Calculated properties

compound & symmetry & case & theory & remark & activation energy of diffusion at a fixed vacancy concentration [eV] \\
\hline
OsAl & Pm-3m & vacancy-assisted Cd migration, on Os's site, paired with a vacancy of Os & RPBE on r2SCAN geometries & the same calculation in r2SCAN missed its lab check; an upper bound & 2.61 \\